DFT results

## trigonal RbLiCrO4 (P31c, no. 159)
r²SCAN results
high-frequency relative permittivity: 2.69
lowest optic-mode frequency ω_opt,min: 52 cm⁻¹
highest phonon frequency at Γ with the non-analytical term correction: 993 cm⁻¹
frequency of Li vibrating in phase with its periodic images: 425 cm⁻¹

## CaHgB4O8 (P-1)
HSE06 results
high-frequency relative permittivity: 2.72
frequency of the lowest Γ-point optical mode: 41 cm⁻¹
highest phonon frequency at Γ with the non-analytical term correction: 1604 cm⁻¹

## orthorhombic Cu3In7Sn2S16 (Pmm2, no. 25)
r²SCAN results
high-frequency relative permittivity: 8.49
lowest optic-mode frequency ω_opt,min: 53 cm⁻¹
highest phonon frequency at Γ with the non-analytical term correction: 366 cm⁻¹
maximum principal refractive index n_max: 2.95
average Born effective charge of In: 3.40 e

## hexagonal TlBaLaF6 (P-6, no. 174)
r²SCAN results
high-frequency relative permittivity: 2.84
lowest optic-mode frequency ω_opt,min: 9 cm⁻¹
maximum phonon frequency ω_max: 386 cm⁻¹

## rhombohedral CuScO2
r²SCAN results
high-frequency relative permittivity: 5.51
frequency of the lowest Γ-point optical mode: 138 cm⁻¹
highest phonon frequency at Γ with the non-analytical term correction: 747 cm⁻¹

## rhombohedral RbNa2Au3P2 (R-3m, no. 166)
r²SCAN results
high-frequency relative permittivity: 12.16

## Hg2NBr (P63/mmc)
r²SCAN results
high-frequency relative permittivity: 4.82

## tetragonal ordered Sr0.25Ca0.75ZrO3 (P42mc, no. 105)
PBEsol results
high-frequency relative permittivity: 4.66
frequency of the lowest Γ-point optical mode: -14 cm⁻¹
highest phonon frequency at Γ with the non-analytical term correction: 773 cm⁻¹

## elpasolite Cs2KGaF6
r²SCAN results
high-frequency relative permittivity: 2.22
frequency of the lowest Γ-point optical mode: 69 cm⁻¹
highest phonon frequency at Γ with the non-analytical term correction: 523 cm⁻¹

## tetragonal Tl3InCl4 (P4mm, no. 99)
r²SCAN results
high-frequency relative permittivity: 5.36

## monoclinic SbPO4 (Cm, no. 8)
HSE06 results
high-frequency relative permittivity: 3.15
frequency of the lowest Γ-point optical mode: 105 cm⁻¹
highest phonon frequency at Γ with the non-analytical term correction: 1213 cm⁻¹

## cubic La3Cu3P4 (I-43d, no. 220)
r²SCAN results
high-frequency relative permittivity: 16.14
frequency of the lowest Γ-point optical mode: 61 cm⁻¹
highest phonon frequency at Γ with the non-analytical term correction: 266 cm⁻¹